ordered Zn0.2Cd0.2Hg0.6S0.4Te0.6 [Pm] by r2SCANh -> calculated smallest direct gap 0.220 eV
Cs2CuBrCl6 [I4/mmm], [001]–[100] shear strain: +3% by r2SCAN meta-GGA -> calculated smallest direct gap 0.772 eV
Si2H4O2SSe [Pc] by HSE06 hybrid DFT -> calculated smallest direct gap 4.494 eV
ZnSnCl6 [R-3], +3% isotropic strain within the (0001) plane by DSH -> calculated smallest direct gap 4.036 eV